First-principles data

Calculations on a single Si vacancy at the Si-terminated ZrSi(010) surface (CrB type) (bulk-terminated, minimum-surface-energy termination) with r2SCAN + transition-state theory with r2SCAN vibrations (remark: this method missed its lab check on pure metals' adatoms) yield a log10 of the defect diffusivity along [001] in cm²/s at 300 °C of -20.2, a base-10 logarithm of the surface mass-transport coefficient δD in cm³ s⁻¹ in the [001] direction at 100 °C, stoichiometric material of -57.7, a base-10 logarithm of the surface mass-transport coefficient δD in cm³ s⁻¹ in the [001] direction at 300 °C, stoichiometric material of -41.1 and a base-10 logarithm of the surface mass-transport coefficient δD in cm³ s⁻¹ in the [001] direction at 400 °C, stoichiometric material of -36.4.
Calculations on the Al adatom on Al-terminated D513 Cu2Al3(0001) (top atoms shifted to the lowest form found in the cut's own cell) with RPBE + transition-state theory with r2SCAN vibrations (remark: the same calculation in r2SCAN missed its lab check on pure metals' adatoms; this form of the face wouldn't be stable in equilibrium) yield a decimal logarithm of the defect diffusivity in cm²/s at 300 °C of -7.3.
Calculations on the Sc adatom on Al/Sc-terminated C15 Al2Sc(110) (bulk-terminated, minimum-surface-energy termination) with r2SCAN + transition-state theory with an assumed prefactor (remark: this method missed its lab check on pure metals' adatoms; its lowest form is Sc on Al's site plus Al adatom; no saddle was resolved above the path's highest minimum; the saddle point is unconfirmed; uses lower magnetic states in which it wasn't relaxed; this ideal face wouldn't be stable in equilibrium) yield a log10 of the defect diffusivity along [-110] in cm²/s at 300 °C of -17.5, a base-10 logarithm of the surface mass-transport coefficient δD in cm³ s⁻¹ in the [-110] direction at 100 °C, stoichiometric material of -41.3, a base-10 logarithm of the surface mass-transport coefficient δD in cm³ s⁻¹ in the [-110] direction at 300 °C, stoichiometric material of -30.0 and a base-10 logarithm of the surface mass-transport coefficient δD in cm³ s⁻¹ in the [-110] direction at 400 °C, stoichiometric material of -26.9.
Calculations on a V<sub>Ir</sub> center in orthorhombic iridium monosilicide [Pnma] with r2SCAN + transition-state theory with r2SCAN vibrations (remark: this method missed its lab check on diffusion in compounds; the perfect crystal would probably distort at 0 K; a lower path may exist; the crystal distorts easily, so it may depend on the cell; an unusually small prefactor, for which the harmonic approximation is untested) yield a log₁₀ of the defect's own diffusivity parallel to b (cm²/s, not multiplied by defect concentration) at 300 °C of -28.9.
With RPBE + transition-state theory with r2SCAN vibrations, we obtain for the Al vacancy on Al-terminated L12 Al3Sc(110) (ideal cut, lowest-energy termination) (remark: the same calculation in r2SCAN missed its lab check on pure metals' adatoms) a log10 of the defect diffusivity along [001] in cm²/s at 300 °C of -8.0, a base-10 logarithm of the surface mass-transport coefficient δD in cm³ s⁻¹ in the [001] direction at 100 °C, stoichiometric material of -23.5, a base-10 logarithm of the surface mass-transport coefficient δD in cm³ s⁻¹ in the [001] direction at 300 °C, stoichiometric material of -18.6 and a base-10 logarithm of the surface mass-transport coefficient δD in cm³ s⁻¹ in the [001] direction at 400 °C, stoichiometric material of -17.2.
Calculations on a V<sub>Al</sub> center in monoclinic Au-Al compound AuAl [P2<sub>1</sub>/m] (angle between the a and c axes of 92°) with RPBE + transition-state theory with r2SCAN vibrations (remark: the same calculation in r2SCAN missed its lab check on diffusion in compounds) yield a log₁₀ of the defect's own diffusivity parallel to b (cm²/s, not multiplied by defect concentration) at 300 °C of -7.3.
With PBEsol + transition-state theory with r2SCAN vibrations, we obtain for the Si vacancy on the Si/Ta-terminated (110) surface of CuAl<sub>2</sub>-type Ta<sub>2</sub>Si (bulk-terminated, minimum-surface-energy termination) (remark: the same calculation in r2SCAN missed its lab check on pure metals' adatoms; its lowest form is Ta vacancy plus Ta on Si's site; this ideal face wouldn't be stable in equilibrium) a log10 of the defect diffusivity along [001] in cm²/s at 300 °C of -9.8, a base-10 logarithm of the surface mass-transport coefficient δD in cm³ s⁻¹ in the [001] direction at 100 °C, stoichiometric material of -38.8, a base-10 logarithm of the surface mass-transport coefficient δD in cm³ s⁻¹ in the [001] direction at 300 °C, stoichiometric material of -28.7 and a base-10 logarithm of the surface mass-transport coefficient δD in cm³ s⁻¹ in the [001] direction at 400 °C, stoichiometric material of -25.9.
Calculations on a V<sub>Y</sub> center in orthorhombic yttrium monosilicide [Cmcm] with r2SCAN + transition-state theory with r2SCAN vibrations (remark: this method missed its lab check on diffusion in compounds) yield a log10 of the defect diffusion coefficient along the a axis in cm²/s at 300 °C of -20.4.
Calculations on the Rh adatom on Rh-terminated Pnma Rh2Si(100) (bulk-terminated, minimum-surface-energy termination) with PBEsol + transition-state theory with r2SCAN vibrations (remark: the same calculation in r2SCAN missed its lab check on pure metals' adatoms) yield a log10 of the defect diffusivity along [010] in cm²/s at 300 °C of -12.6, a base-10 logarithm of the surface mass-transport coefficient δD in cm³ s⁻¹ in the [010] direction at 100 °C, stoichiometric material of -33.5, a base-10 logarithm of the surface mass-transport coefficient δD in cm³ s⁻¹ in the [010] direction at 300 °C, stoichiometric material of -25.2 and a base-10 logarithm of the surface mass-transport coefficient δD in cm³ s⁻¹ in the [010] direction at 400 °C, stoichiometric material of -22.9.
Calculations on Al vacancy in Os2Al3 [I4/mmm] with r2SCAN + transition-state theory with r2SCAN vibrations (remark: this method missed its lab check on diffusion in compounds; uses lower magnetic states in which it wasn't relaxed) yield a log₁₀ of the defect's own diffusivity parallel to c (cm²/s, not multiplied by defect concentration) at 300 °C of -20.7.
With r2SCAN + transition-state theory with r2SCAN vibrations, we obtain for Hf vacancy in HfAl [Cmcm] (remark: this method missed its lab check on diffusion in compounds; uses lower magnetic states in which it wasn't relaxed) a log10 of the defect diffusion coefficient along the a axis in cm²/s at 300 °C of -18.4.
With PBEsol + transition-state theory with r2SCAN vibrations, we obtain for a Sc<sub>i</sub> center in orthorhombic scandium monosilicide [Cmcm] (remark: the same calculation in r2SCAN missed its lab check on diffusion in compounds) a log₁₀ of the defect's own diffusivity parallel to c (cm²/s, not multiplied by defect concentration) at 300 °C of -9.6.
Calculations on the Zr vacancy on Si-terminated C49 ZrSi2(021) (ideal truncation of the bulk crystal) with r2SCAN + transition-state theory with r2SCAN vibrations (remark: this method missed its lab check on pure metals' adatoms; its lowest form is Si vacancy plus Si on Zr's site; a lower path may exist; a lower form of the defect may exist; may not be converged with the cell's size; another, rearranged cut of this plane is lower; this ideal face wouldn't be stable in equilibrium; an unusually large prefactor, for which the harmonic approximation is untested) yield a log10 of the defect diffusivity along [100] in cm²/s at 300 °C of -25.5, a base-10 logarithm of the surface mass-transport coefficient δD in cm³ s⁻¹ in the [100] direction at 100 °C, stoichiometric material of -57.9, a base-10 logarithm of the surface mass-transport coefficient δD in cm³ s⁻¹ in the [100] direction at 300 °C, stoichiometric material of -40.3 and a base-10 logarithm of the surface mass-transport coefficient δD in cm³ s⁻¹ in the [100] direction at 400 °C, stoichiometric material of -35.5.
Calculations on the W surface vacancy on bcc W(111) (ideal truncation of the bulk crystal) with r2SCAN + transition-state theory with r2SCAN vibrations (remark: this method missed its lab check on pure metals' adatoms; this ideal face wouldn't be stable in equilibrium) yield a decimal logarithm of the defect diffusivity in cm²/s at 300 °C of -19.9, a log10 of the surface-layer thickness times mass-transport surface diffusivity, δD_s, in cm³/s at 100 °C of -47.9, a log10 of the surface-layer thickness times mass-transport surface diffusivity, δD_s, in cm³/s at 300 °C of -34.2 and a log10 of the surface-layer thickness times mass-transport surface diffusivity, δD_s, in cm³/s at 400 °C of -30.5.
With RPBE + transition-state theory with r2SCAN vibrations, we obtain for Si vacancy in W5Si3 [I4/mcm] (remark: the same calculation in r2SCAN missed its lab check on diffusion in compounds; a lower path may exist) a log10 D<sub>defect</sub> (cm²/s) at 300 °C, in-plane (⊥ c) of -46.0.
With PBEsol + transition-state theory with r2SCAN vibrations, we obtain for the Si adatom on Si-terminated B20 RhSi(110) (ideal cut, lowest-energy termination) (remark: the same calculation in r2SCAN missed its lab check on pure metals' adatoms) a log10 of the defect diffusivity along [001] in cm²/s at 300 °C of -7.5, a base-10 logarithm of the surface mass-transport coefficient δD in cm³ s⁻¹ in the [001] direction at 100 °C, stoichiometric material of -28.9, a base-10 logarithm of the surface mass-transport coefficient δD in cm³ s⁻¹ in the [001] direction at 300 °C, stoichiometric material of -21.9 and a base-10 logarithm of the surface mass-transport coefficient δD in cm³ s⁻¹ in the [001] direction at 400 °C, stoichiometric material of -20.0.
With RPBE + transition-state theory with r2SCAN vibrations, we obtain for Si_ad on Si-terminated C54-TiSi<sub>2</sub>(111) (ideal cut, with a the shortest axis and c the longest) (remark: the same calculation in r2SCAN missed its lab check on pure metals' adatoms; another, rearranged cut of this plane is lower; the path runs obliquely to this direction) a log10 of the defect diffusivity along [-110] in cm²/s at 300 °C of -7.7, a base-10 logarithm of the surface mass-transport coefficient δD in cm³ s⁻¹ in the [-110] direction at 100 °C, stoichiometric material of -22.5, a base-10 logarithm of the surface mass-transport coefficient δD in cm³ s⁻¹ in the [-110] direction at 300 °C, stoichiometric material of -18.0 and a base-10 logarithm of the surface mass-transport coefficient δD in cm³ s⁻¹ in the [-110] direction at 400 °C, stoichiometric material of -16.8.
With PBEsol + transition-state theory with r2SCAN vibrations, we obtain for paired Zr and Al vacancies in orthorhombic Zr-Al compound ZrAl [Cmcm] (remark: the same calculation in r2SCAN missed its lab check on diffusion in compounds; a lower path may exist) a log₁₀ of the defect's own diffusivity parallel to b (cm²/s, not multiplied by defect concentration) at 300 °C of -19.9.
With r2SCAN + transition-state theory with r2SCAN vibrations, we obtain for substitutional Al on the Re sublattice paired with a single Re vacancy in tetragonal Re-Al compound Re<sub>2</sub>Al [I4/mmm] (remark: this method missed its lab check on diffusion in compounds; uses lower magnetic states in which it wasn't relaxed) a log10 D<sub>defect</sub> (cm²/s) at 300 °C, in-plane (⊥ c) of -24.0.
With r2SCAN + transition-state theory with r2SCAN vibrations, we obtain for a native vanadium interstitial in hexagonal vanadium disilicide [P6<sub>2</sub>22] (remark: this method missed its lab check on diffusion in compounds; a lower path may exist) a log10 D<sub>defect</sub> (cm²/s) at 300 °C, in-plane (⊥ c) of -13.9.
Calculations on the Si adatom on Ni/Si-terminated fluorite NiSi2(331) (bulk-terminated, minimum-surface-energy termination) with PBEsol + transition-state theory with r2SCAN vibrations (remark: the same calculation in r2SCAN missed its lab check on pure metals' adatoms; this ideal face wouldn't be stable in equilibrium) yield a log10 of the defect diffusivity along [-110] in cm²/s at 300 °C of -8.0.
With RPBE + transition-state theory with r2SCAN vibrations, we obtain for Pt vacancy in Pt2Al3 [P-3m1] (remark: the same calculation in r2SCAN missed its lab check on diffusion in compounds; a lower path may exist) a log₁₀ of the defect's own diffusivity parallel to c (cm²/s, not multiplied by defect concentration) at 300 °C of -24.6.
Calculations on the Al vacancy on Al/Nb-terminated D022 Al3Nb(112) (ideal truncation of the bulk crystal) with PBEsol + transition-state theory with r2SCAN vibrations (remark: the same calculation in r2SCAN missed its lab check on pure metals' adatoms; its lowest form is Nb vacancy plus Nb on Al's site) yield a log10 of the defect diffusivity perpendicular to [11-1] in cm²/s at 300 °C of -13.2, a log10 of the surface mass-transport diffusivity δD (cm³/s) at 100 °C across [11-1], stoichiometric crystal of -46.2, a log10 of the surface mass-transport diffusivity δD (cm³/s) at 300 °C across [11-1], stoichiometric crystal of -33.2 and a log10 of the surface mass-transport diffusivity δD (cm³/s) at 400 °C across [11-1], stoichiometric crystal of -29.6.
Calculations on the Si adatom on Si-terminated C40 NbSi2(10-10) (top atoms shifted to the lowest form found in the cut's own cell) with PBEsol + transition-state theory with r2SCAN vibrations (remark: the same calculation in r2SCAN missed its lab check on pure metals' adatoms) yield a log10 of the defect diffusivity perpendicular to [010] in cm²/s at 300 °C of -11.5.